Computed values

- inward diffusion of N at the stepped Mo(321) surface, the most weakly bound atom of an adsorbed layer of 5.4 N atoms/nm² (3 per cell), with the others left on the surface, from its most stable site on the surface to that up to 2.15 Å deep: rev-vdW-DF2 + harmonic transition-state theory (remark: not checked against measurements; a whole plane shifted sideways, so it may depend on the slab's size; the highest saddle may be that of a move along the surface; the saddle leads to a state with another adatom moved) log₁₀(k/s⁻¹) at 200 °C -5.7, log₁₀(k/s⁻¹) at 300 °C -2.4, log₁₀(k/s⁻¹) at 400 °C -0.1
- pristine (10-10) face of AlN, ordered monolayer of the thiol C11H22S (R-SH → RS* + H*, R = undec-10-enyl, H* on a surface anion), areal density 3.24 nm⁻², 1-molecule supercell: rev-vdW-DF2 N_gauche in the tails 0 per cell, average number of bonds anchoring the adsorbate to the surface 2 per molecule, mean bond length between adsorbate S and surface Al 2.46 Å
- Mo2C in Pbcn, Li migration by the interstitial mechanism, axes a < c < b: r²SCAN (remark: not checked against measurements) migration barrier in all three dimensions 1.47 eV, formation energy of the highest transition state for Li migration, referenced to bulk Li 4.41 eV
- cubic Y2O3 in Ia-3, Ge on Y's site next to N on O's site, charge +1, C1 symmetry, local vibrational mode: the 2nd highest of 4, mainly a stretch of Ge-N: r²SCAN angle of the mode eigenvector to a ⟨111⟩ axis at the defect's nitrogen atom 8 deg
- GaF3 (01-12) with one GaF3 unit added, reaction GaI* + F* + HI(g) → GaI2* + HF(g) at the added Ga atom (originally bonded to 6 F), 2.01 nm² surface cell: r2SCAN+rVV10 (remark: not checked against measurements) reaction energy of the ligand's uptake -0.33 eV
- GaAs(110) (clean surface), etch step (*AsH)(*F)GaF2 → the surface without it + GaF3(g) (GaF3 leaving; once the site has reacted with 3 HF), 1.35 nm² surface cell: HSE06-D3(BJ)//r2SCAN+rVV10 (remark: its k-points omit Γ, so the gap may be too wide) calculated thin-slab bandgap (before the etch step, surface states included) 2.10 eV, HOMO level of the slab before the etch step (E_vac = 0) -6.24 eV, lowest unoccupied level of the slab relative to the vacuum level before reaction -4.14 eV, calculated thin-slab band gap including surface states after the reaction step and removal of any gaseous product 2.06 eV, highest occupied energy level of the slab relative to vacuum after the reaction step and removal of any gaseous product -5.41 eV, bottom of the slab's unoccupied states relative to vacuum at the end of the step, with any evolved gas removed -3.35 eV
- diamond(111) bearing one H atom on each of its top C atoms, etch step (*C)3CH + HF(g) → (*C)3CF + H2(g) (HF replacing H), 0.88 nm² surface cell: HSE06-D3(BJ)//r2SCAN+rVV10 with a CCSD(T) cluster correction (remark: r2SCAN+rVV10 missed its lab check on barriers) activation energy Ea with respect to the adsorbed reactant state 4.14 eV, ΔE‡ measured from the separated reactants 4.06 eV, reverse activation barrier with respect to the adsorbed final state 3.30 eV, overall Ea (max. rise from any state to a later one, incl. desorption) 4.14 eV
- protonolysis reaction RhH(CO)4(g) + CH3SH(g) → Rh(CH3S)(CO)4(g) + H2(g): ωB97M-V//ωB97X-D3(BJ) (remark: this method missed its lab check on transition metals' reaction enthalpies) molar reaction enthalpy ΔrH at T = 298 K 19.2 kJ mol⁻¹, ΔG of reaction at 100 °C and 1 bar 35.8 kJ mol⁻¹, ΔG of reaction at 200 °C and 1 bar 40.4 kJ mol⁻¹, ΔG of reaction at 300 °C and 1 bar 44.7 kJ mol⁻¹, ΔG of reaction at 400 °C and 1 bar 48.9 kJ mol⁻¹
- Ge vacancy near the interface of pseudomorphic Si on Si0.75Ge0.25(001), at a depth of 7.5 Å in the Si0.75Ge0.25 from interface 1, with 2 Ge + 2 Si as nearest neighbors: HISS (remark: one site in one model; includes a wider rearrangement of the stack; the same calculation in HSE06 missed its lab check) ε(+2/+1) − E_VBM, Si0.75Ge0.25 0.02 eV, ε(+1/0) − E_VBM, Si0.75Ge0.25 0.35 eV, ε(0/-1) − E_VBM, Si0.75Ge0.25 0.65 eV
- gaseous As(NHMe)3, name: tris(methylamino)arsine: PBE0-D3(BJ)//ωB97X-D3(BJ) (remark: not checked against measurements) VIE 7.90 eV, adiabatic ionization energy 7.38 eV
- bare monoclinic ZrO2(-111), surface Zr atom (bonded to 6 O, and to Cl of the adsorbate; 0.9 Å below the adsorbate-free surface's top heavy atom; one of 2 alike) beside intact adsorbed SiCl4, coverage 0.75 per nm²: r2SCAN ΔSCF on r2SCAN+rVV10 geometries (remark: its lab check passed, but had no case like this; its calibration, in a metal, may not carry over; at best metastable, as a reacted form is lower; less sure for a transition metal in a compound) binding energy Eb of the zirconium 3d5/2 level with respect to the vacuum level of the surface without adsorbates (calibrated to one measured line) 186.84 eV
- the reaction HCOOH* → HCOO* + H* on Ir(211) precovered with 1.6 hfac per nm², 1.82 nm² cell, hfac: hexafluoroacetylacetonate: harmonic transition-state theory on optB88-vdW//rev-vdW-DF2 (remark: the same calculation in rev-vdW-DF2 missed its lab check on clean surfaces' barriers) 200 °C forward rate constant, log10(k/s⁻¹) 10.1, 300 °C forward rate constant, log10(k/s⁻¹) 10.6, 400 °C forward rate constant, log10(k/s⁻¹) 10.9, log10 of the site-normalized backward rate constant in s⁻¹ at unit coverages, 300 °C 3.1